Calculated properties

* tetragonal Br2Cl4STl2 (I4/mmm, tetragonal): LDA lowest optical phonon at the zone centre (negative if imaginary) 22.52 cm⁻¹
* NiTa2O6 (P42/mnm): LDA+U magnetic moment 0.2 μB/atom
* hexagonal AsC2GaMn4 (P-6m2, hexagonal), spin-unpolarized: BEEF-vdW volume 11 Å³/atom
* C22H12Se4 (P-1): HSE06+D3(BJ) calculated band gap 2.2 eV
* tetragonal Al2FeIr2MnNb2 (P-4m2, tetragonal), (001)-plane biaxial strain: -0.75%: HISS (remark: doubtful: the cells may be in different spin or electronic states, so their differences needn't come from the stated change) calculated band gap 0.0 eV
* tetragonal Al2CoCu (P4/mmm, tetragonal), using the RuCuAl2 cell parameters: BEEF-vdW lowest optical phonon at the zone centre (negative if imaginary) 132.2 cm⁻¹
* orthorhombic BaCaPb (Pnma, orthorhombic), (100)-plane biaxial strain: -1.5%: SevenNet-l3i5+D3(BJ) (machine-learned potential) volume 37 Å³/atom
* Hf4ZrS9Te (P3m1), -0.5% biaxial strain in the (0001) plane: r2SCAN+D3(BJ) calculated band gap 0.0 eV
* monoclinic O6Sr2TiW (C2/m, monoclinic), ε_[100] = -2.4%, uniaxial: PBEsol+DMFT largest lasting moment of a d shell in the paramagnet 0.080 μB, largest instantaneous moment of a d shell 1.302 μB, mass enhancement of the quasiparticles 1.058
* Ag4Cl2IBr (Fmm2): r2SCAN0 (remark: doubtful: it includes the strain energy of another functional's geometry) energy relative to the I-4 order 1.770 meV/atom
* hexagonal SSeSn (P63mc, hexagonal): LDA hole mass (harmonic mean over directions) 0.614 m_e
* hexagonal Ba4O9Ta2 (P63/m, hexagonal): LDA (remark: doubtful) electron effective mass 0.64 m_e
* monoclinic H8N2S2Si4 (C2/c, monoclinic): r2SCAN+rVV10 calculated band gap 3.4 eV
* monoclinic Au2Pd6Re (C2/m, monoclinic), (010)-plane biaxial strain: -0.5%: AM05 density of states within about 0.2 eV of the Fermi level 1.116 states/eV per atom
* CoAg2CuSn4 (P3m1): PET-OMat-S (machine-learned potential) elastic constant C44 33.85 GPa, Poisson's ratio (Hill average) 0.383, longitudinal speed of sound in a polycrystal 3.410 km/s, transverse speed of sound in a polycrystal 1.483 km/s, elastic Debye temperature 180.9 K
* rhombohedral ordered Zr0.5Ti0.5PdSi (R3m, rhombohedral): HSE06 lattice constant a 4.197 Å, lattice constant c 20.63 Å, density 6.459 g/cm³, mean distance to the nearest neighbour 2.522 Å, shortest distance from Si to its first shell of neighbours 2.481 Å, longest distance from Si to its first shell of neighbours 3.001 Å